Calculated properties

Task: estimate the GW (G0W0 from PBE) result for trigonal ordered In$_{0.75}$Al$_{0.25}$N [P3m1].
Answer: calculated E$_g$ 0.70 eV